Computed values

bcc Cr by PBE (remark: doubtful) → B_0 259 GPa [experiment: bulk modulus 162.79 GPa (298 K)]
corundum-type In2O3 (space group R-3c) by RPBE → B_0 132 GPa [experiment: bulk modulus 215.1 GPa (hexagonal)]
CdCo3O4 (space group P3m1) by PET-OMat-S (machine-learned potential) → B_0 113 GPa
InN2Sc (space group C2/m) by PBEsol → B_0 195 GPa
ferrite (Fe) by r2SCAN → B_0 176 GPa [experiment: bulk modulus 170 GPa (α)]
Mg3SSe2 (space group P3m1) by SevenNet-0 (machine-learned potential) → B_0 48 GPa
C2SiTa (space group P3m1) by PET-OMAD-S (machine-learned potential) → B_0 209 GPa
O6Pb2SnTi (space group Pmm2) by SevenNet-l3i5 (machine-learned potential) → B_0 63 GPa
CoCu4O5 (space group P3m1) by PET-OMat-S (machine-learned potential) → B_0 131 GPa
Cu3O8Zn5 (space group Amm2) by MACE-MPA-0 (machine-learned potential) → B_0 123 GPa
Bi2CoO6Sn (space group R3) by SevenNet-0 (machine-learned potential) → B_0 83 GPa
InNO3 (space group R3m) by PBE → B_0 16 GPa
Ba3O2Se (space group P-3m1) by SevenNet-0 (machine-learned potential) → B_0 55 GPa
Au by LAK → B_0 100 GPa [experiment: bulk modulus 171.7 GPa (cubic, 298 K, adiabatic)]
CoGe4NiPd2 (space group Pm) by SevenNet-0 (machine-learned potential) (remark: doubtful: it relaxed to a cell whose proportions differ from the given one's by over 8%) → B_0 96 GPa
CoIrRuTa (space group Pmmm) by PET-OMat-S (machine-learned potential) → B_0 265 GPa